Calculated properties

When Co_5 on fully CH₃-terminated Si(111) (one CH₃ on each top Si atom) (without surface reaction) is calculated with r²SCAN+rVV10 (remark: this method missed its lab check; may include a change of the surface itself; an atom lies within the surface; the lowest form lies wholly beneath the top layer; the flat form isn't level), the energy of the heaped or upright form less the flat-lying form is -0.01 eV.

When a 3-atom Re cluster on bare AlN(10-10) (unreacted with the surface) is calculated with rev-vdW-DF2 (remark: the same calculation in r2SCAN+rVV10 missed its lab check), the energy of the heaped or upright form less the flat-lying form is 0.52 eV.

We ran r²SCAN+rVV10 on a 6-atom Au cluster on the β-Si₃N₄(10-10) surface terminated by 4.5 NH₂ and 4.5 NH per nm² (without surface reaction) (remark: this method missed its lab check) and found that its energy of the heaped or upright form less the flat-lying form is 0.18 eV.

When Bi_6 cluster adsorbed on a freestanding MoS₂ monolayer with a top-side S vacancy concentration of 1/16 (without surface reaction) is calculated with DFT (PBEsol) (remark: the same calculation in r2SCAN+rVV10 missed its lab check; only one of the forms has an atom in the vacancy; the flat form isn't level), the energy of the heaped or upright form less the flat-lying form is -3.59 eV.